DFT results

PET-OMat-S+D3(BJ) (machine-learned potential) gives Sb substituting for Se (site 7 of 7) in Hf3ZrSSe7 (space group P3m1) (1 in 21) an energy of substitution of 2.5 eV.

PET-OMAD-S (machine-learned potential) predicts that orthorhombic Zr₃SiC (space group No. 63) has a compression modulus of 137 GPa.

SCAN+rVV10 gives rhombohedral BiScSr₂O₆ (space group No. 148) a calculated min. direct gap of 2.770 eV.

r²SCAN predicts that the (100) surface of CaY2As2 (space group P4/mbm) (11.6 Å film) has a workfunction of 3.6 eV.

PBEsol gives the (010) surface of Ru2PtAl3 (space group Cmmm) (12.6 Å film) a γ_surf of 2.6 J/m².

PBEsol predicts that orthorhombic NbHf₂TiO₈ (space group No. 65) has a compression modulus of 219 GPa.

r²SCAN gives the (001) surface of MgPd2As (space group Pnma) (11.2 Å film) a workfunction of 4.5 eV.

r2SCAN+rVV10 gives the (001) surface of VAl12 (space group Im-3) (11.3 Å film) (remark: doubtful: the cells may be in different spin or electronic states, so their differences needn't come from the stated change) a N(E) within ~0.2 eV of E_F of 0.450 states/eV per atom.

PBEsol gives the (001) surface of TiNiP (space group Pnma) (6.9 Å film) a workfunction of 3.8 eV.

PBEsol gives orthorhombic FeMoCr (space group No. 65) a formation energy from the elements of 0.1 eV/atom.

MS-B86bl predicts that Se substituting for Te in In3SbTe2 (space group P-3m1) (1 in 8) (remark: doubtful: it includes the strain energy of another functional's geometry) has an energy of substitution of -0.1 eV.

PBEsol gives a neutral Ag-on-Pd antisite (next to 6 Ag, 4 Pd and 2 Sn) in Pd6Ag5Sn (space group P2/m) (24-atom cell) a N(E) within ~0.4 eV of E_F of 0.283 states/eV per atom.

HSE12s predicts that a germanium substitutional on indium in tetragonal InIr₄Ti₃ (space group No. 123) (1 out of 4) has a N(E) within ~0.4 eV of E_F of 0.348 states/eV per atom.

HSE06 predicts that Ca substituting for K in KSrSb (space group P63/mmc) (1 in 16) (remark: doubtful) has an energy of substitution of 0.6 eV.

HSE06 gives BaCa3O4 (space group Pm-3m) a formation energy from the elements of -2.7 eV/atom.

MACE-MPA-0 (machine-learned potential) predicts that the (010) face of monoclinic CrCuBaTe₃ (space group No. 11) (thickness t = 10.5 Å) has a γ_surf of 0.4 J/m².